At the HSE06 level, a Ge dangling bond, two Ge and one Si backbonds, near the SiO2/Si0.25Ge0.75(001) interface with relaxed Si0.25Ge0.75 (0.5 Å into the Si0.25Ge0.75 from interface 2, total charge 0, reaction: Ge• + HCl → Ge-Cl + H) (remark: one path at one site in one model; the released atom ends up bonded, not free; an end point may not be fully relaxed; more than one step, with one saddle converged; not checked against measurements) shows a transition-state energy, ETS, with the bare neutral dangling bond and HCl in the gas phase as the energy zero of 1.11 eV.